gas-phase dissociation SiPhF3⁻ → SiPhF2 + F⁻ by ωB97M-V//ωB97X-D3(BJ) (remark: not checked against measurements; the ion is at best metastable; a dipole-bound anion wouldn't show in this basis) → 0 K dissociation energy 3.65 eV
diamond cubic Si [Fd-3m], Al on Si's site next to a vacancy of Si, charge -2, spin 1/2, about C2h symmetry, nucleus: Al with 6 Si at 2.70 to 2.74 Å, part of the defect, 2.73 Å from the atom with the most spin by HSE06 → aluminum-27 nuclear quadrupole coupling eQV_zz/h 1.98 MHz, quadrupolar asymmetry parameter η_Q 0.40, atomic spin population (Voronoi partitioning) 0.017 electrons, local s-channel spin population (PAW-sphere projection) -0.007 electrons, integrated p spin density inside the atomic PAW sphere -0.010 electrons, d-projected spin magnetization within the atom's PAW sphere 0.012 electrons
elementary step SiF2I* + * → SiF2* + I* on tetragonal WSi2(112) with Si termination by harmonic transition-state theory on r2SCAN+rVV10//rev-vdW-DF2 (remark: the same calculation in rev-vdW-DF2 missed its lab check on barriers; the saddle has no imaginary mode on a rigid slab; the surface itself rearranges) → lg(k_fwd/s⁻¹) at 200 °C 12.1, lg(k_fwd/s⁻¹) at 300 °C 12.1, lg(k_fwd/s⁻¹) at 400 °C 12.1, 300 °C reverse rate constant per site at unit coverages, log10(k/s⁻¹) 8.0
wurtzite GaN [P63mc], As on Ga's site, charge +1, spin 1/2, about C3v symmetry, nucleus: As with 4 N at 1.91 to 2.16 Å, part of the defect, 2.16 Å from the atom with the most spin by r2SCAN on HSE06 geometries (remark: this charge is never the stable one; the isotropic part lacks core polarization; in a test radical the isotropic part was over 25% off the all-electron value) → ⁷⁵As isotropic hfcc 4157 MHz, axial component T of the As-75 hyperfine tensor (A∥ = a_iso + 2T) 15.7 MHz